First-principles data

r2SCAN run on FePd5Pt6 in Immm finished: net magnetic moment μ = 0.6 μB/atom
r2SCAN run on tetragonal Ta3Mn3C in I41md, tetragonal finished: total spin mag. moment incl. SO coupling = 2.27 μB per formula unit